{"formula": "clean bixbyite Y2O3(111) surface", "case": "surface Y atom (bonded to 5 O, and to O of the adsorbate; 1.0 Å below the adsorbate-free surface's top heavy atom) beside intact adsorbed MoO2Cl2, coverage 0.52 per nm²", "xc": "r2SCAN+rVV10", "remark": "partly dissociated, with a bond stretched by over 18%; at best metastable, as a reacted form is lower", "minimum bond distance r_min(Y–O) [Å]": 2.14, "longest Y–O bond length [Å]": 2.51, "bond length between surface Y and adsorbate O [Å]": 2.38}